Task: estimate the r2SCAN on HSE06 geometries result for the complex formed by a fluorine interstitial and lithium substituting for gallium in wurtzite gallium nitride (charge -2, spin 1/2, about Cs symmetry, nucleus: Ga with 4 N at 1.93 to 1.98 Å, 1.93 Å from the atom with the most spin, mean of 2 alike) (remark: the isotropic part lacks core polarization; in a test radical the isotropic part was over 25% off the all-electron value).
Answer: A_iso(⁶⁹Ga) -78.7 MHz and dipolar hyperfine coupling T(⁶⁹Ga) (A∥ = A_iso + 2T) -2.16 MHz

Q: What does r2SCAN on HSE06 geometries give for the complex formed by magnesium substituting for gallium and iron substituting for gallium in β-gallium oxide (charge -1, spin 5/2, on the Ga site with 6 O at a mean 2.00 Å and the Ga site with 6 O at a mean 2.00 Å, about C1 symmetry, nucleus: Ga with 4 O at 1.81 to 1.87 Å, 3.26 Å from the atom with the most spin) (remark: the isotropic part lacks core polarization; in a test radical the isotropic part was over 25% off the all-electron value)?
A: The A_iso(⁶⁹Ga) is 12.1 MHz and the dipolar hyperfine coupling T(⁶⁹Ga) (A∥ = A_iso + 2T) is 1.09 MHz.

Q: What does DD-PBE0 on HSE06 geometries give for the complex formed by a gallium-site vacancy and tellurium substituting for arsenic in zinc-blende gallium arsenide (charge 0, spin 1, about C3v symmetry, nucleus: Ga with 4 As at 2.45 to 2.46 Å, 4.82 Å from the atom with the most spin, mean of 6 alike) (remark: the ground state is unsure; probably depends on the cell's size; the isotropic part lacks core polarization)?
A: The A_iso(⁶⁹Ga) is -5.44 MHz and the dipolar hyperfine coupling T(⁶⁹Ga) (A∥ = A_iso + 2T) is 0.18 MHz.